{"compound": "Sn2Ge2SeTe3", "space_group": "Cm", "system": "(010) surface, 6.5 Å film", "method": "DFT-PBE", "surface formation energy [J m-2]": 0.29}
{"compound": "MnGa4", "space_group": "R-3m", "system": "substitutional Mg on the Mn site, 1/6 substitution", "method": "DFT-PBE", "unit-cell edge length a [Å]": 8.014, "unit-cell edge length c [Å]": 4.939, "mean distance between the dopant and its 8 nearest neighbours [Å]": 2.540, "change in average atomic volume [%]": 3.714}
{"compound": "CaMgS2(10-10) surface", "space_group": "R-3m", "system": "6.7 Å thick layer", "method": "HSEsol", "calculated energy gap [eV]": 2.69}
{"compound": "ordered ZnS0.8Se0.2(100) surface", "space_group": "Imm2", "system": "5.7 Å thick layer", "method": "DFT-PBEsol", "ionization potential (IP) [eV]": 5.92}